{"formula": "reaction Ru(hfac)2(CO)2* → Ru(hfac)2(CO)* + CO* on Ru(0001)", "case": "hfac: hexafluoroacetylacetonate", "xc": "harmonic transition-state theory on rev-vdW-DF2", "remark": "this method missed its lab check on barriers", "base-10 logarithm of the forward reaction rate constant in s⁻¹ at 200 °C": 9.2, "base-10 logarithm of the forward reaction rate constant in s⁻¹ at 300 °C": 9.9, "base-10 logarithm of the forward reaction rate constant in s⁻¹ at 400 °C": 10.4, "300 °C reverse rate constant per site at unit coverages, log10(k/s⁻¹)": -5.2, "log10 of the probability of reaction per surface impingement from the gas at 300 °C": 0.0}
{"formula": "fluorinated α-Al2O3(1-102), with 8.2 terminal F and 8.2 bridging F per nm²", "case": "etch step *AlF3 + HCl(g) → *AlF3-Cl + H (on 1 O) (HCl splitting its H-Cl bond), 1.22 nm² cell", "xc": "RPBE//r2SCAN+rVV10", "remark": "not checked against measurements; a higher saddle may lie on the way; a lower path may exist; a surface atom is also pulled from its site; other bonds change too; the product isn't quite the equation's; the saddle covers only a later part of the step; the saddle covers only part of the step; the surface is metastable, as it has a lower form", "activation energy of the reverse reaction [eV]": 3.21}